| formula | system | method | remark | result |
|---|---|---|---|---|
| adsorbate-free W(110) surface | ordered monolayer of the carboxylic acid C7H6O2 (R-COOH → RCOO* + ½ H2, R = phenyl) | r2SCAN+rVV10 on rev-vdW-DF2 geometries | this kind of calculation missed its lab check; at one density or more, a carboxylate has bent over, and binds through its carbon too | grafting density giving the lowest per-molecule energy (of 3.54, 4.04 and 4.72) 3.54 molecules/nm² |
| bare Mo(110) | ordered monolayer of the amine C8H19N (R-NH2 → RNH2*, R = octyl) | BEEF-vdW on rev-vdW-DF2 geometries | this kind of calculation missed its lab check | grafting density giving the lowest per-molecule energy (of 3.58, 4.09 and 4.77) 3.58 molecules/nm² |
| adsorbate-free Ru(0001) surface | ordered monolayer of the phosphonic acid C11H25O3P (R-PO(OH)2 → RPO3H* + ½ H2, R = undecyl) | BEEF-vdW on rev-vdW-DF2 geometries | this kind of calculation missed its lab check | grafting density giving the lowest per-molecule energy (of 3.17, 3.97 and 4.54) 3.97 molecules/nm² |
| clean alpha-Al2O3 (0001) | ordered monolayer of the thiol C12H10S (R-SH → RS* + H*, R = biphenyl-4-yl, H* on a surface anion) | optB88-vdW on rev-vdW-DF2 geometries | this kind of calculation missed its lab check | grafting density giving the lowest per-molecule energy (of 2.56, 3.41 and 5.11) 3.41 molecules/nm² |
| pristine (100) face of TiN | ordered monolayer of the amine C8H19N (R-NH2 → RNH2*, R = octyl) | r2SCAN+rVV10 on rev-vdW-DF2 geometries | this kind of calculation missed its lab check | grafting density giving the lowest per-molecule energy (of 3.2, 3.74 and 4.48) 3.20 molecules/nm² |
| adsorbate-free Cu(100) surface | ordered monolayer of the alkyne C20H38 (R-C≡CH → RCC* + ½ H2, R = octadecyl) | BEEF-vdW on rev-vdW-DF2 geometries | this kind of calculation missed its lab check | grafting density giving the lowest per-molecule energy (of 3.94, 4.51 and 5.26) 3.94 molecules/nm² |
| adsorbate-free Ta(110) surface | ordered monolayer of the phosphonic acid C4H11O3P (R-PO(OH)2 → RPO3H* + ½ H2, R = butyl) | optB88-vdW on rev-vdW-DF2 geometries | this kind of calculation missed its lab check; at one density or more, a proton has passed between the heads, so the equation gives their average form | grafting density giving the lowest per-molecule energy (of 3.72, 4.35 and 5.21) 4.35 molecules/nm² |
| bare Co(0001) | ordered monolayer of the phosphonic acid C8H19O3P (R-PO(OH)2 → RPO3H* + ½ H2, R = octyl) | BEEF-vdW on rev-vdW-DF2 geometries | this kind of calculation missed its lab check | grafting density giving the lowest per-molecule energy (of 3.17, 3.81 and 4.76) 4.76 molecules/nm² |